| Formula | Symmetry | Case | Theory | Remark | Result |
|---|---|---|---|---|---|
| TiMo2 | I4/mmm | (110) surface, 8.8 Å film | HSE06 | - | theoretical band gap Eg 0.0 eV |
| tetragonal Ti3Mo2Pt | P4/mmm, no. 123 | - | EAM (force field) | - | G_Hill 68.24 GPa; Young's modulus (Voigt–Reuss–Hill average) 181.0 GPa; C11 233.8 GPa; C12 142.3 GPa; C13 146.7 GPa; C33 224.8 GPa |
| monoclinic Nb5AlSn2 | C2/c, no. 15 | Ta substituting for Nb (15-fold site), 1 out of 20 | PBEsol | doubtful: the k-mesh, or the interpolation on it, may be too coarse | density of electronic states g(E) within roughly 0.4 eV on either side of the Fermi level 0.623 states/eV per atom |
| Ti2Co3Ga | P-3m1 | - | PBEsol | - | total magnetic moment per atom 0.3 μB/atom |
| trigonal Ba3Ti2MoO9 | P-3m1, no. 164 | neutral O vacancy (next to 2 Ti), 30-atom simulation cell, with respect to the elemental phases | HSE06 | doubtful: it includes the strain energy of another functional's geometry | E_f 5.6 eV |
| tetragonal Ti4MoIr5 | P4/mmm, no. 123 | - | PBEsol | - | lowest q = 0 optical phonon frequency ν_opt (minus sign if imaginary) 42.94 cm^-1 |
| cubic ZrAuIn | F-43m, no. 216 | - | PBEsol | - | mean atomic volume 22 Å^3/atom |
| ScRuIn | - | thin (10-10)-oriented layer, thickness: approx. 11 Å, indexing: ordered cell, substitution: Cd for outermost In | r2SCAN | - | E_vac − EF 4.0 eV |
| Nb9Te16Se2 | Cm | far pair | vdW-DF2 | doubtful: it includes the strain energy of another functional's geometry | defect pairing energy (negative when pairing is favourable) -0.053 eV |
| hexagonal Ti4RuAlN2 | P-6m2, no. 187 | Sb substituting for Ru, 1 out of 4 | PET-OMat-S (machine-learned potential) | - | energy of substitution -0.1 eV |
| Pt9AgCu2 | P4/mmm | - | r2SCAN | - | a-axis lattice constant 3.904 angstrom; unit-cell edge length c 11.67 angstrom |
| Sc2TeSe | R-3m | - | r2SCAN | - | density of electronic states g(E) within roughly 0.4 eV on either side of the Fermi level 0.566 states/eV per atom |
| LiCrBr4 | P2/m | sheet, 1 layer | vdW-DF-C09 | - | hole eff. mass (directional harmonic avg.) 0.907 m_e; largest single-site spin moment (m_max) 3.049 μB |
| monoclinic SbSeCl | C2/m, no. 12 | 2D sheet, 4 ML | mTASK | - | IP 6.0 eV |
| tetragonal Ca2Ir4ZnGe3 | P-4m2, no. 115 | neutral Ge-on-Ir antisite (site 2 of 3), 30-atom supercell | r2SCAN | - | average outward relaxation of the first-neighbor shell around the defect 0.075 angstrom; maximum displacement of a host atom from its unrelaxed position 0.076 angstrom |
| monoclinic Ti8N3O2 | C2/m, no. 12 | - | LDA | - | theoretical band gap Eg 0.0 eV |
| 1T-VS2 | - | Al substituting for vanadium, 1 out of 9 | LDA | - | density of electronic states g(E) within roughly 0.4 eV on either side of the Fermi level 0.639 states/eV per atom; spin polarization near the Fermi level 9.69 %; total spin moment per cell 3.25 μB; largest single-site spin moment (m_max) 0.482 μB |
| orthorhombic CsO2Cl | Cmcm, no. 63 | - | HSE06 | - | theoretical band gap Eg 4.2 eV |
| TiWNi2Si2 | P21/m | - | GAM | doubtful: it includes the strain energy of another functional's geometry | enthalpy of formation -0.9 eV atom⁻¹ |
| hexagonal MgYZn | P-62m, no. 189 | (10-10) slab, 6.4 Å thin film | PBEsol | - | density of electronic states g(E) within roughly 0.2 eV on either side of the Fermi level 1.123 states/eV per atom |
| tetragonal Cs2MgI4 | I4/mmm, no. 139 | - | LDA | - | average ε∞ 3.442; directionally averaged long-wavelength refractive index 1.855; extraordinary minus ordinary refractive index -0.044 |
| orthorhombic NbTe3 | Cmcm, no. 63 | - | mBEEF | - | density of electronic states g(E) within roughly 0.2 eV on either side of the Fermi level 0.426 states/eV per atom |
| hexagonal Ti2Ir3Rh3 | P-6m2, no. 187 | vanadium substituting for Ti (site 2 of 2), 1 out of 6 | HSE06 | - | energy of substitution 1.1 eV |
| hexagonal Mn2Ge | P63/mmc, no. 194 | Si substituting for Ge, 1 out of 12 | PBEsol+DMFT | - | long-time d-shell moment in the paramagnet (maximum over sites) 2.623 μB; maximum short-time (τ = 0) d-shell moment 3.007 μB |
| trigonal Cd2OS | P3m1, no. 156 | neutral O vacancy, 36-atom supercell | r2SCAN | - | average outward relaxation of the first-neighbor shell around the defect -0.049 angstrom; maximum displacement of a host atom from its unrelaxed position 0.652 angstrom |
| Sr2TaO4 | I4/mmm | - | r2SCAN | - | density of electronic states g(E) within roughly 0.4 eV on either side of the Fermi level 0.332 states/eV per atom |
| c-BN | - | neutral interstitial F, 54-atom supercell | mBJ | - | theoretical gap between the highest occupied and lowest unoccupied levels 2.628 eV |
| orthorhombic In5PAsSb3 | Imm2, no. 44 | neutral In vacancy (site 4 of 5), 30-atom supercell | r2SCAN | - | average outward relaxation of the first-neighbor shell around the defect -0.391 angstrom; maximum displacement of a host atom from its unrelaxed position 0.707 angstrom |
| rhombohedral Ba2SrTeO6 | R-3, no. 148 | - | r2SCAN | - | a-axis lattice constant 6.113 angstrom; unit-cell edge length c 14.74 angstrom |
| rhombohedral In2GaAlO6 | R-3, no. 148 | - | PBEsol | - | theoretical band gap Eg 1.9 eV |
| monoclinic In3GaS4Te2 | Cm, no. 8 | neutral interstitial S, 30-atom simulation cell, with respect to the elemental phases | PBEsol | - | E_f -0.1 eV |
| monoclinic BiTeSe4 | P2/m, no. 10 | 2D sheet, 4 ML | HSE06+D3(BJ) | - | E_vac − EF 5.9 eV |